Compound & Space group & System & Method & Remark & Result \\
\hline
intermediate in the aqueous cleavage of the B-O bond of B(OH)F-OSi(OH)3 (a cluster model of borosilicate glass) by OH⁻ & - & 3 further explicit waters, etchant at 1 mol/L, associative path; at this point: adduct & ωB97M-V/SMD//B3LYP-D4 & - & B–O(leaving group) Wiberg bond index 0.78; IAO charge on the central B atom 0.94 e; partial charge on the leaving oxygen from intrinsic atomic orbital analysis -0.93 e \\
HCN(a) → CN(a) + H(a) on the Ru(10$\bar{1}$1) facet & - & - & harmonic transition-state theory on rev-vdW-DF2 & this method missed its lab check on barriers & log10 k$_{fwd}$ (s⁻¹) at 200 °C 8.9; log10 k$_{fwd}$ (s⁻¹) at 300 °C 9.7; log10 k$_{fwd}$ (s⁻¹) at 400 °C 10.2; 300 °C reverse rate constant per site at unit coverages, log10(k/s⁻¹) 5.6; log10 of the reactive sticking probability at 300 °C 0.0 \\
a Si vacancy near the interface of Si3N4 on Si(001) & - & 5.5 Å into the Si from interface 2, at a site bonded to 4 Si & HISS & one site in one model; one charge is only metastable; the same calculation in HSE06 missed its lab check & (-1/-2) charge transition level above the Si VBM 1.66 eV \\
α-PdCl$_2$ (110) surface & - & reaction Pd* + 2 Cl* + 2 CO(g) → Pd vacancy + PdCl2(CO)2(g) at a top Pd atom (originally bonded to 4 Cl), surface area of 1.55 nm² per cell & RPBE//r2SCAN+rVV10 & not checked against measurements & net reaction energy per atom removed -0.27 eV \\
pseudomorphic W on bare WC(0001), ending in W & - & - & RPBE & the same calculation in r2SCAN+rVV10 missed its lab check on wetting & energy cost per film atom of growing monolayer 1 from strain-free bulk metal (negative when wetting is favoured) 0.54 eV; energy change per atom on transferring metal from its unstrained bulk to monolayer 2 0.16 eV; energy change per atom on transferring metal from its unstrained bulk to monolayer 3 0.32 eV; Δγ = (E$_{ML}$/sub − E$_{sub}$ − N E$_{bulk}$)/A 1.18 J m⁻²; −E$_{ads}$ per atom for the first monolayer, relative to free atoms (positive = bound) 7.12 eV \\
In-Ga-Zn oxide (amorphous, 1:3:6 metal atomic ratio) & - & O atom (bonded to 1 Ga and 2 Zn; 3.05 Å from the defect) at an O vacancy (charge +2; the missing O was bonded to 1 Ga and 3 Zn; nearest metals Zn at 1.9 Å, Zn at 2.4 Å, Ga at 2.8 Å, Zn at 3.0 Å and Zn at 3.1 Å) & DFT (r2SCAN) & not checked against measurements; a learned potential made the glass; without the cell's charged background, about 0.2 eV higher per unit of positive charge; with the core hole its sign may differ & initial-state contribution to the O 1s binding energy shift from the average over O atoms in the defect-free film -0.06 eV; initial-state O 1s core-level binding energy shift relative to the same atom in the defect-free structure 0.25 eV \\
D022 TaPd$_3$ & #139 & relaxed using the r2SCAN functional & r2SCAN with spin–orbit coupling & - & ⟨v$_F$⟩ 6.22 ×10⁵ m/s \\
HfO$_2$ & #29 & V$_\text{O}$ defect, charge-state-specific ground-state geometry & DFT (r2SCAN) & not checked against measurements & algebraically smallest eigenvalue of P$_{ij}$, the elastic dipole tensor, in the +2 charge state with E$_F$ at the valence-band edge (positive if the crystal expands) -5.9 eV; middle of the three eigenvalues of the elastic dipole P, charge state q = +2, Fermi level pinned at the VBM, P > 0 for expansion 0.6 eV; elastic dipole tensor, max. principal value (q = +2, E$_F$ at VBM, > 0 for expansion) 8.0 eV \\